DFT results

## RhCo$_{3}$Si$_{8}$ (Pm-3m)
r²SCAN results
density of states N(E) averaged over approximately E$_{F}$ ± 0.4 eV: 0.302 states/eV per atom
highest Γ-point phonon frequency of the simulation cell: 448.4 cm⁻¹
formation energy referenced to the Fm-3m phases of CoSi$_{2}$ and RhSi$_{2}$: 5.423 meV/atom